Calculated properties

We ran r²SCAN-D4/SMD//B3LYP-D4 on Ge-Ge bond cleavage in Ge(GeH$_{3}$)(OH)$_{2}$-GeH$_{3}$ (a cluster model of germanium) by HF$_{2}$⁻ in aqueous solution (no added explicit waters, c(etchant) = 1 mol dm⁻³, via an associative pathway) (remark: this method missed its lab check; the vibrations don't confirm a saddle; with so few waters the separated reactants lie too high, so the etchant seems too reactive) and found that its ΔG‡ of TS2 (Ge–Ge scission, 25 °C) measured from the separated reactants is 93.5 kJ mol⁻¹. When the Si-O bond-breaking step in wet etching of low-k SiCOH (modeled by the Si(CH$_{3}$)(OH)$_{2}$-OSi(OH)$_{3}$ cluster) by aqueous H$_{2}$F$_{3}$⁻ (3 added explicit waters, c(etchant) = 1 mol/L, along the associative path) is calculated with ωB97M-V/SMD//B3LYP-D4 (remark: this method missed its lab check; in ωB97M-V/SMD it lies below a neighboring minimum, so is no barrier from that side), the G$_{rel}$ of the 2nd TS (H transfer, 25 °C, reference: reactants at infinite separation) is 46.9 kJ mol⁻¹. When the hydrolytic cleavage of the Si-O bond in aqueous Si(CH$_{3}$)(OH)$_{2}$-OSiH$_{3}$ (a cluster representing a low-k OSG dielectric) (associative mechanism, in pure water, 2 extra water molecules treated explicitly) is calculated with ωB97M-V/C-PCM//B3LYP-D4 (remark: this method missed its lab check; in ωB97M-V/SMD it lies below a neighboring minimum, so is no barrier from that side), the G$_{rel}$ of the 2nd TS (H transfer, 25 °C, reference: reactants at infinite separation) is 114.0 kJ mol⁻¹. We ran LC-ωPBE-D3(BJ)/SMD//B3LYP-D4 on the aqueous cleavage of the Ge-Si bond of Ge(OH)-Si at a corner of a ten-atom cage cut from silicon and capped with H, as on a (111) face, with Si elsewhere (a cluster model of SiGe) by OH⁻ (3 further explicit waters, etchant at 1 mol/L, associative path) (remark: this method missed its lab check; no saddle was found, so a constrained structure stands in for it) and found that its ΔG of TS2 vs. separated reactants (Ge–Si cleavage, 25 °C) is 95.9 kJ mol⁻¹. We ran DLPNO-CCSD(T)/CBS//B3LYP-D4 plus ωB97M-V/SMD solvation on the reaction SiH(SiH$_{3}$)$_{2}$-SiH$_{3}$ + F⁻ (Si-Si cleavage, aqueous, Si cluster model) (4 added explicit waters, c(etchant) = 1 mol/L, along the associative path) (remark: this method missed its lab check; no saddle was found, so a constrained structure stands in for it) and found that its ΔG‡ of TS2 (Si–Si scission, 25 °C) measured from the separated reactants is 116.1 kJ mol⁻¹ and its G$_{rel}$ of the 3rd TS (Si-O bond-forming step, T = 25 °C, zero at separated reactants) is 118.0 kJ mol⁻¹. We ran r²SCAN-D4/SMD//B3LYP-D4 on aqueous acid attack by H$_{3}$O⁺ on cluster-modeled SiGe (GeH(OH)$_{2}$-SiH$_{3}$) with hydrolytic Ge-Si bond rupture (microsolvated by 3 additional H2O, c(etchant) = 1 mol/L, dissociative path) (remark: this method missed its lab check; no saddle was found, so a constrained structure stands in for it; probably too high, as the hydronium must stay beside the bond) and found that its G(TS2) − ΣG(isolated reactants) for the Ge–O bond-forming step at 25 °C is 137.0 kJ mol⁻¹. We ran DLPNO-CCSD(T)/CBS//B3LYP-D4 plus ωB97M-V/SMD solvation on HF-mediated scission of the B–N bond in B(NH$_{2}$)$_{2}$–NHB(NH$_{2}$)$_{2}$ in water (boron nitride cluster model) (3 added explicit waters, c(etchant) = 1 mol/L, along the associative path) (remark: this method missed its lab check; in ωB97M-V/SMD it lies below a neighboring minimum, so is no barrier from that side) and found that its G$_{rel}$ of the 2nd TS (H transfer, 25 °C, reference: reactants at infinite separation) is 29.5 kJ mol⁻¹ and its relative Gibbs energy of the third transition state (hydrogen transfer, 25 °C, separated reactants = 0) is 27.5 kJ mol⁻¹. We ran ωB97M-V/SMD//B3LYP-D4 on the wet-chemical oxidation of the Si-C bond of the low-k organosilicate model cluster Si(OSiH$_{3}$)$_{2}$(OH)-CH$_{3}$ by H$_{2}$O$_{2}$ with F⁻ in water (3 additional explicit water molecules, 1 M preassociated etchant, stepwise oxidation) (remark: this method missed its lab check; probably too high, as this functional overestimates saddles with a long O-O bond) and found that its ΔG(TS2) relative to separated reactants at 25 °C, C–O forms, Si–C breaks, O–O breaks and H transfers is 162.5 kJ mol⁻¹. When the aqueous cleavage of the Si-Ge bond of Si(OH)-Ge at a corner of a ten-atom cage cut from silicon and capped with H, as on a (111) face, with Si elsewhere (a cluster model of SiGe) by HF2⁻ (3 added explicit waters, c(etchant) = 1 mol/L, along the associative path) is calculated with PBE0-D3(BJ)/SMD//B3LYP-D4 (remark: this method missed its lab check; no saddle was found, so a constrained structure stands in for it), the ΔG of TS2 vs. separated reactants (Si–Ge cleavage, 25 °C) is 64.8 kJ mol⁻¹. When the aqueous cleavage of the Si-Ge bond of SiH-Ge at a corner of a ten-atom cage cut from silicon and capped with H, as on a (111) face, with Si elsewhere (a cluster model of SiGe) by F⁻ (3 added explicit waters, c(etchant) = 1 mol/L, along the associative path) is calculated with ωB97M-V/SMD//B3LYP-D4 (remark: this method missed its lab check; no saddle was found, so a constrained structure stands in for it), the ΔG of TS2 vs. separated reactants (Si–Ge cleavage, 25 °C) is 77.9 kJ mol⁻¹ and the G$_{rel}$ of the 3rd TS (Si-O bond-forming step, T = 25 °C, zero at separated reactants) is 79.0 kJ mol⁻¹. We ran r²SCAN-D4/SMD//B3LYP-D4 on the aqueous cleavage of the Ge-O bond of Ge(OH)3-OSiH3 (a cluster model of SiGe's oxide) by HF (2 further explicit waters, etchant at 1 mol/L, associative path) (remark: this method missed its lab check; in ωB97M-V/SMD it lies below a neighboring minimum, so is no barrier from that side) and found that its G$_{rel}$ of the 2nd TS (H transfer, 25 °C, reference: reactants at infinite separation) is 8.7 kJ mol⁻¹. We ran ωB97M-V/C-PCM//B3LYP-D4 on the aqueous cleavage of the Hf-O bond of Hf(OSiH3)2(OH)-OSiH3 (a cluster model of a silicate of Hf) by HF with H3O⁺ (3 further explicit waters, etchant at 1 mol/L, its parts already together, a path on which the metal first binds the new group) (remark: this method missed its lab check; in ωB97M-V/SMD it lies below a neighboring minimum, so is no barrier from that side; includes the metal's uptake of water; the metal may hold too few waters; forms with a further bridge, which can be much lower, were left out) and found that its G$_{rel}$ of the 2nd TS (H transfer, 25 °C, reference: reactants at infinite separation) is -112.9 kJ mol⁻¹.